Computed values

We ran DFT (r2SCAN) on SiGe4C in P3m1 (at 3 GPa) and found that its lowest optical phonon at the zone centre (negative if imaginary) is 67.40 cm⁻¹.
When ScPd4ZnGa2 in P4/mmm is calculated with hybrid DFT (HSE06), the lowest optical phonon at the zone centre (negative if imaginary) is 74.79 cm⁻¹.
When La2Rh6BC in Fm-3m is calculated with DFT (r2SCAN), the lowest optical phonon at the zone centre (negative if imaginary) is 76.09 cm⁻¹.
We ran DFT (r2SCAN) on cubic WO3 (+3.6% equibiaxial strain in (111), other strain components zero) and found that its lowest optical phonon at the zone centre (negative if imaginary) is -417.5 cm⁻¹.